When an O atom (bonded to 1 In, 1 Ga and 1 Zn; 3.97 Å from the defect) at an O vacancy holding one H (charge -1; as H on metal; the missing O was bonded to 2 Ga and 1 Zn; nearest metals Ga at 2.0 Å, Ga at 2.2 Å, In at 2.6 Å, Zn at 2.6 Å and Ga at 3.3 Å) in reduced-density amorphous InGaZnO4 (ρ = 5.24 g cm⁻³) is calculated with LAK on r2SCAN geometries (remark: such values missed their lab check; a learned potential made the glass; it may ionize in a larger cell; metals trap two of the electrons, and in HSE06 such forms are almost never as stable as charge +1), the C_Q(¹⁷O) is 4.41 MHz.